DFT results

| Compound | Symmetry | System | Method | Remark | Result |
|---|---|---|---|---|---|
| orthorhombic Al3Ag | Pmmn | - | DFT (PBEsol) | - | D(E) averaged from about 0.2 eV below to about 0.2 eV above EF 0.300 states/eV per atom |
| tetragonal Bi2Cr2Ra | I4/mmm | under biaxial strain of +1% in the (110) plane | HSE06 hybrid DFT | - | D(E) averaged from about 0.2 eV below to about 0.2 eV above EF 0.339 states/eV per atom; maximum atom-resolved spin moment 3.951 μB |
| orthorhombic Sn3GaIn2Ag2 | C222 | under biaxial strain of -1% in the (100) plane | HSE06 hybrid DFT | doubtful: it relaxed to a cell whose proportions differ from the given one's by over 8% | D(E) averaged from about 0.2 eV below to about 0.2 eV above EF 0.357 states/eV per atom; total energy per atom referenced to zero strain 0.470 meV per atom; mean in-plane stress (negative in compression) -0.474 GPa |
| AlCu6 | C2/m | - | HSE06 hybrid DFT | - | D(E) averaged from about 0.2 eV below to about 0.2 eV above EF 0.227 states/eV per atom |
| tetragonal NbS | I4_1md | - | vdW-DF3-opt2 | - | D(E) averaged from about 0.2 eV below to about 0.2 eV above EF 0.581 states/eV per atom; ⟨vF⟩ 4.497 10⁵ m/s |
| tetragonal AgPt2 | I4/mmm | - | DFT (PBEsol) | - | D(E) averaged from about 0.2 eV below to about 0.2 eV above EF 1.171 states/eV per atom; ⟨vF⟩ 3.380 10⁵ m/s; Hill-averaged shear modulus GH 60.24 GPa; Hill-averaged Young's modulus 165.4 GPa; C11 368.7 GPa; C12 127.9 GPa |
| tetragonal Ag8V | I4/mmm | - | rSCAN | - | D(E) averaged from about 0.2 eV below to about 0.2 eV above EF 0.494 states/eV per atom; spin polarization near the Fermi level 36.52 %; maximum atom-resolved spin moment 2.742 μB |
| monoclinic Ta2PtTe6 | C2/m | constrained to the PtV2Te6 lattice | HSE06+D3(BJ) | - | D(E) averaged from about 0.2 eV below to about 0.2 eV above EF 0.330 states/eV per atom |
| tetragonal InAg2Sc3 | P4/mmm | - | LDA+SOC | - | D(E) averaged from about 0.2 eV below to about 0.2 eV above EF 0.942 states/eV per atom |
| HfTi3Si2Ge2 | Pm | +0.5% uniaxial strain along [001] | r2SCAN meta-GGA | - | D(E) averaged from about 0.2 eV below to about 0.2 eV above EF 0.285 states/eV per atom; total energy per atom referenced to zero strain 0.193 meV per atom; uniaxial stress (tension positive) 0.827 GPa |
| tetragonal Mn3BeTe4 | P-4m2 | constrained to the BeZn3Te4 lattice | DFT (PBEsol) | - | D(E) averaged from about 0.2 eV below to about 0.2 eV above EF 0.510 states/eV per atom; spin polarization near the Fermi level -45.50 %; maximum atom-resolved spin moment 4.121 μB |
| monoclinic Pd2HfSe6 | C2/m | - | r2SCAN+SOC | - | D(E) averaged from about 0.2 eV below to about 0.2 eV above EF 0.103 states/eV per atom |
| orthorhombic Sc5P4Se | Immm | constrained to the Sc5As4Se lattice | SCAN | - | D(E) averaged from about 0.2 eV below to about 0.2 eV above EF 0.202 states/eV per atom |
| rhombohedral Pt3Se2 | R32 | - | optB86b-vdW | - | D(E) averaged from about 0.2 eV below to about 0.2 eV above EF 0.384 states/eV per atom |
| cubic CoTa | Pm-3m | - | MS2 | not the ground state | D(E) averaged from about 0.2 eV below to about 0.2 eV above EF 0.379 states/eV per atom; ⟨vF⟩ 4.689 10⁵ m/s; spin polarization near the Fermi level 31.87 %; maximum atom-resolved spin moment 1.506 μB |
| tetragonal AlIrTiCa | P4/nmm | - | DFT-LDA | doubtful: the average over energy may be far from the value at the Fermi level itself, and can even change the other way | D(E) averaged from about 0.2 eV below to about 0.2 eV above EF 0.331 states/eV per atom |